Crystal; Symmetry; Case; Theory; Remark; Bulk modulus B_0 [GPa]
Co3Ni4Ru3Y2; No. 191; 1/1 superlattice; PET-OMat-S (machine-learned potential); -; 152
InNi2Y; No. 51; -; DFT-PBEsol; -; 103
Mg3Pt; No. 221; -; PET-OMat-S (machine-learned potential); -; 68
Ti2MgZnGa2; P-6m2; 1 + 1 superlattice; DFT-PBEsol; -; 105
TaVSi4; P4/mmm; 1 + 1 superlattice; MACE-MPA-0 (machine-learned potential); -; 203
Mg2SiAl2; P2/m; -; DFT-PBEsol; -; 64
ZrCd6; Fm-3m; -; PET-MAD-S 1.6 (machine-learned potential); -; 51
CdY3Al2; P4/mmm; -; DFT-PBEsol; -; 66
ordered Mg0.5Zn0.5S; No. 156; 1/1 superlattice; DFT-HSE06; -; 66
BaKP; No. 216; -; AFQMC; -; 26
AuCu2GaS2Se2; No. 42; 1/1 superlattice; MACE-MPA-0 (machine-learned potential); -; 64
ordered Hg0.5Cd0.5S0.5Se0.5; No. 160; -; MACE-MPA-0 (machine-learned potential); -; 43
CaYPd4Si2P2; P4mm; 1 + 1 superlattice; SevenNet-l3i5 (machine-learned potential); -; 125
ordered MgZr0.5Ti0.5O3; No. 146; 1/1 superlattice; rigid-ion Morse (force field); -; 193
CaGeNiPdSi; No. 28; 2/2 superlattice; MACE-MPA-0 (machine-learned potential); -; 93
Ag2ScAlO4; P2/c; 2 + 2 superlattice; DFT-PBEsol; -; 150
alpha-Ta2C; P-3m1; -; DFT-r2SCAN; -; 273
ordered Hg0.5Cd0.5S0.5Te0.25Se0.25; No. 160; 1/1 superlattice; Stillinger-Weber (force field); -; 54
Co4HfZn; No. 216; -; DFT-r2SCAN; doubtful; 173
ordered NbAl0.5Ga0.5; No. 13; 2/2 superlattice; PET-OMat-S (machine-learned potential); -; 142
Co2Cu; I4/mmm; -; SevenNet-0 (machine-learned potential); doubtful: it relaxed to a cell whose proportions differ from the given one's by over 8%; 235
Cr2FeAl; Immm; -; SevenNet-0 (machine-learned potential); -; 193
Ti4IrCu; P4/mmm; -; MACE-MPA-0 (machine-learned potential); -; 158
ordered Mg0.5Zn0.5O; No. 156; 2/2 superlattice; DFT-PBEsol; -; 131